| formula | space group | system | theory | remark | result |
|---|---|---|---|---|---|
| monoclinic Zn2MgTe3 | Cm | neutral vacant Mg site (Va_Mg) (site 1 of 2), 36-atom cell, from the pure elements | MACE-MPA-0 (machine-learned potential) | - | formation energy 2.78 eV |
| cubic Ru3Ta | Pm-3m | Ru-site Fe (Fe_Ru), 1 in 24 | PBEsol | doubtful: it includes the strain energy of another functional's geometry | substitution energy 0.23 eV |
| cubic Al3BAs4 | P-43m | - | PET-OMat-S (machine-learned potential) | - | volume 21.0 Å³ per atom |
| cubic LaOF (lanthanum oxide fluoride) | F-43m | (110) surface plane, 10.2 Å film | PBE | - | ionization energy 4.72 eV |
| MgZnSe2 | R-3m | neutral Mg vacancy, 28-atom cell, from the pure elements | r²SCAN | - | formation energy 4.03 eV |
| monoclinic In5PAs4 | Cm | neutral antisite P on the In sublattice (P_In) (site 3 of 5), 30-atom cell, from the pure elements | PET-OMat-S (machine-learned potential) | - | formation energy 1.81 eV |
| Ag2CuSn | P21/m | (010) surface, 4.5 Å film | r²SCAN | - | work function 4.44 eV |
| In3GaSe4 | - | Sn substituting for In (site 3 of 3) in a sheet, 16.7% Sn | PBEsol | - | work function 4.25 eV |